Compound  Space group  System  Theory  Remark  Fe impurity formation energy in the Mo-rich limit, referenced to bulk Fe [eV]  Fe impurity formation energy in the N-rich limit, referenced to bulk Fe [eV]
MoN  Pnma  iron substituting for nitrogen (Fe$_{\mathrm{N}}$), element-rich limits at μ$_i$ = μ$_i$(pure element) or where a vacancy formation energy reaches zero, other compounds neglected  optB86b-vdW on r²SCAN geometries  not checked against measurements; the perfect host can distort, which makes this less sure  3.73  4.80